1. Sr2MgPt3Sb4 (space group No. 115): DFT-r2SCAN density 8.77 g/cm³
2. CaMg6NiO8 (space group No. 123): DFT-HSE06 calculated band gap 4.91 eV
3. Na3PtH4 (space group No. 63): DFT-r2SCAN states at Fermi level with spin-orbit coupling 0.10 per eV per atom, cohesive energy with spin-orbit coupling 2.60 eV/atom
4. K4MnMo3O12 (space group No. 2): r2SCAN+U elastic constant (C24) 6.6 GPa, elastic constant (C25) -0.5 GPa, elastic constant (C26) 7.8 GPa, elastic constant (C34) 0.4 GPa, elastic constant (C35) 6.1 GPa, elastic constant (C36) 3.2 GPa